Task: estimate the PBEsol on HSE06 geometries result for vanadium (V, which isn't a vacancy) on Hf's site in monoclinic HfO2 [P21/c] (charge +2, spin 1/2, about C1 symmetry, nucleus: Hf with 7 O at 2.02 to 2.21 Å, 2.19 Å from the atom with the most spin) (remark: a lower, rearranged state exists).
Answer: spin-up minus spin-down electron count in the atom's Voronoi cell -0.009 electrons